Calculated properties

Crystal & Space group & System & Method & Remark & Result \\
\hline
In2AlNSb2 & I-4m2, No. 119 & - & GGA-PBE & - & density of states within about 0.2 eV of the Fermi energy 0.337 states/eV per atom \\
HfNbSe4 & P2/m, No. 10 & 2D sheet, layer number N = 1 & DFT-LDA & - & work function 5.23 eV \\
PtPdGeSi & P21/m & - & GGA-PBEsol & without LO-TO splitting & highest Γ-point phonon frequency 367 cm^-1 \\
PbCdI4 & R-3m, No. 166 & V_{I} (q = 0) (next to 3 Cd), cell size N_atoms = 24 & PBE+D3(BJ) & - & mean radial displacement of the defect's first coordination shell (positive outward) 0.197 angstrom; max. displacement of host atoms 0.222 angstrom \\
BiInTe3 & C2/m, No. 12 & 2D sheet, 2 ML & PBE+D3(BJ) & doubtful: the cells may differ in a second way, such as a distortion that only some of them made, so their differences needn't come from the stated change & EA 5.10 eV \\
HfMoC2 & P-3m1, No. 164 & Na_{Hf}, substitution level 1/9 & GGA-PBE & - & ΔE_sub 3.50 eV \\
HfZrN2 & P-6m2 & (11-20) surface, 9.4 Å film & GGA-PBEsol & - & density of states within about 0.2 eV of the Fermi energy 0.510 states/eV per atom \\
ScZrGa2(110) slab & Pmmm, No. 47 & slab thickness = 4.8 Å & PET-OMat-S (machine-learned potential) & - & surface formation energy 1.23 J m-2 \\
ruthenium diselenide (RuSe2) & Pnnm, No. 58 & (100) surface, slab thickness = 12.3 Å & GGA-PBE & - & work function 4.74 eV \\
PtP2SnSe6 & C2, No. 5 & - & DFT-LDA & doubtful: it includes the strain energy of another functional's geometry & ΔE_f -0.12 eV atom⁻¹ \\
TaMoN2 & P-3m1, No. 164 & - & GGA-PBE & - & lowest zone-center optical phonon frequency (negative if imaginary) 162.3 cm^-1 \\
CsRb3H4 & Pm-3m, No. 221 & V_{H} (q = 0) (next to 2 Cs and 4 Rb), vs. pure elements, 32 atoms/cell & GGA-PBEsol & - & E_form 0.87 eV \\
YSc3InN5 & Cm, No. 8 & V_{Sc} (q = 0) (site 3 of 3), vs. pure elements, 30 atoms/cell & GGA-PBEsol & doubtful: it includes the strain energy of another functional's geometry & E_form 9.22 eV \\
NiAuSn8(010) slab & C222, No. 21 & slab thickness = 5.7 Å & GGA-PBEsol & doubtful: the k-mesh, or the interpolation on it, may be too coarse & work function 4.01 eV \\
CuSnO2 & P4mm, No. 99 & 2D sheet, 3 ML & PBE+D3(BJ) & doubtful: the k-mesh, or the interpolation on it, may be too coarse & density of states within about 0.2 eV of the Fermi energy 0.385 states/eV per atom \\
PdPt2Co3O6(010) slab & C2/m, No. 12 & slab thickness = 12.7 Å & GGA-PBEsol & - & mean nearest-neighbour distance 1.894 angstrom; slab thickness d between the centres of the outermost atoms 11.22 angstrom; shortest interatomic distance d_min 1.824 angstrom \\
Ti3NbN4(11-20) slab & R-3m, No. 166 & slab thickness = 6.0 Å & DFT-LDA & - & density of states within about 0.2 eV of the Fermi energy 0.539 states/eV per atom \\
Cd4Se2STe & Amm2, No. 38 & - & Stillinger-Weber (force field) & - & cell volume per atom 28.4 Å3/atom \\
B4P3N & P-43m, No. 215 & - & GFN1-xTB (tight binding) & - & conduction-band effective mass 0.92 m0 \\
FeCoNi & P2/m, No. 10 & - & SevenNet-l3i5 (machine-learned potential) & - & lowest zone-center optical phonon frequency (negative if imaginary) 74.97 cm^-1 \\
manganese monoboride (MnB) & - & (001) slab, approximately 8 Å thick, with Co on the outermost Mn sites & DFT-LDA & - & net magnetic moment μ 0.63 μB per atom \\
B2 LiMg & Pm-3m & - & RPBE & - & density of states within about 0.4 eV of the Fermi energy 0.426 states/eV per atom \\
LuAP (LuAlO3) & I4/mcm, No. 140 & - & GGA-PBE & - & ΔE_f -3.19 eV atom⁻¹ \\
Cs3RbBr2I2 & R-3m, No. 166 & Te_{I}, substitution level 1/8 & MACE-MPA-0+D3(BJ) (machine-learned potential) & - & ΔE_sub 2.50 eV \\